First-principles data

LaRh<sub>4</sub>In<sub>6</sub> (space group I-42m); PET-MAD-S 1.6 (machine-learned potential) (remark: without LO-TO splitting); highest zone-center phonon 237 cm⁻¹
CaHf<sub>4</sub>Zn<sub>5</sub> (space group P4/mmm); PET-OMAD-S (machine-learned potential) (remark: without LO-TO splitting); highest zone-center phonon 205 cm⁻¹
Mg<sub>3</sub>VRh<sub>4</sub> (space group P4/mmm); PET-OMat-S (machine-learned potential) (remark: without LO-TO splitting); highest zone-center phonon 326 cm⁻¹
InAl<sub>3</sub>As<sub>2</sub>Sb<sub>2</sub> (space group P3m1); DFT-PBEsol (remark: without LO-TO splitting); highest zone-center phonon 339 cm⁻¹